DFT results

| Crystal | Symmetry | System | Method | Remark | Result |
|---|---|---|---|---|---|
| orthorhombic Zn$_{3}$IrHf$_{4}$ | Pmmm, orthorhombic | $\mathrm{V_{Hf}}$[0] defect (next to 6 Hf, 4 Ir and 4 Zn), 32 atoms per supercell, pure elements as reference | PET-OMAD-S (machine-learned potential) | - | ΔE$_{f}$ 1.6 eV |
| tetragonal Zn$_{2}$ScGe | P4/mmm, tetragonal | $\mathrm{In_{Ge}}$ defect, 1/8 substitution | DFT (LDA) | - | N(E) within ~0.4 eV of E$_{F}$ 0.319 states/eV per atom |
| rhombohedral Sn$_{2}$Pd$_{4}$ScMg(11-20) | R-3m, rhombohedral | 6.8 Å thick film | DFT-PBEsol | - | work function φ 4.3 eV |
| tetragonal Al$_{2}$CaTe$_{4}$ | I422, tetragonal | - | DFT-HSE06 | - | calculated min. direct gap 2.179 eV |
| trigonal diplatinum silicide | P31m, trigonal | $\mathrm{Sc_{Pt}}$ defect (4-fold site), 1/18 substitution | DFT-r2SCAN | - | ΔE$_{sub}$ 0.0 eV |
| Ca2MgTe3 | Immm | - | SevenNet-0 (machine-learned potential) | - | V/N 31 Å3/atom |
| Cd3SSeTe | Cc | (010) surface, 11.3 Å film | DFT-HSE06 | - | valence band maximum below the vacuum level 6.1 eV |
| tetragonal Cu$_{2}$CoZr | I4/mmm, tetragonal | - | PET-OMat-S (machine-learned potential) | without LO-TO splitting | ω$_{max}$(Γ) 240 cm^-1 |